Computed values

Calculations on Y3As2PO12 (space group C222) with DFT-HSE06 yield a mean distance from As to its 4 nearest neighbours of 1.679 Å.
With PET-MAD-S 1.6 (machine-learned potential), we obtain for Pd3Ti3SiGe2 (space group P-62m, #189) a bulk modulus of 159 GPa.
With DFT-PBEsol, we obtain for W3Si4 (space group I4/mmm, #139) a density of states within about 0.4 eV of the Fermi level of 0.206 states/eV per atom.
Calculations on a Pt dopant on a Ni site (Pt_Ni) in NiRh2Sc (space group P4/mmm, #123) (1 out of 8) with DFT-HSE06 yield a substitution energy of -1.2 eV.